Crystal  Case  Functional  Remark  Mean internuclear distance r of the bonds taking part in the stretch [Å]
hydroxylated α-cristobalite SiO2(101) (single silanols, 4.9 OH/nm²)  band of the antisymmetric Ru-C stretch of C bonded to O and Ru (one mode per cell) at the reacting site after the step O-H* + RuCpEt(CO)2 → O-Ru(C5H5)(CO)2* + C2H6, 1.6 nm² surface cell  rev-vdW-DF2  the product may have lower forms  1.871